{"compound": "(0001)-oriented wurtzite ZnO with a hydroxyl-terminated surface carrying 5.6 bridged OH groups/nm²", "system": "reaction SiMe3(NMe2) → SiMe3* + NMe2* (SiMe3(NMe2) = (dimethylamino)trimethylsilane), 1.08 nm² slab cell, gas phase at 10 Pa", "method": "transition-state theory on rev-vdW-DF2//r2SCAN+rVV10", "remark": "this method missed its lab check on sticking probabilities; includes a rearrangement of the surface; the polar slab has an unscreened field; the saddle may be that of another motion", "Arrhenius activation energy for reaction from the adsorbed state (250 °C) [eV]": 0.46, "log10 of the surface reaction rate constant relative to the adsorbed state, k in s⁻¹, T = 250 °C": 7.2, "log10 of the one-way (forward) rate per site in s⁻¹ at 250 °C, with no reverse reaction": -2.6}
{"compound": "perovskite polymorph of LaScO3", "system": "(001)-oriented film under -2% biaxial strain, space group P21/m, pseudocubic setting with a ≤ b", "method": "GGA-PBEsol", "remark": "not checked against measurements", "lattice parameter a [Å]": 3.947, "b-axis lattice constant [Å]": 3.947, "c-axis length [Å]": 4.100, "formula-unit volume [Å^3]": 63.84, "average inter-octahedral bond angle at the shared anions [degrees]": 148.1, "max(abs(α − 90°), abs(β − 90°), abs(γ − 90°)) [degrees]": 1.1}